First-principles data

Compound & Space group & System & Theory & Surface energy γ of the (100) face with its energetically favored termination [J/m^2] & Work function of the most stable (100) termination [eV] \\
\hline
ThTe & Pm-3m & face: (1 0 0) & r²SCAN+rVV10 & 0.75 & 5.01 \\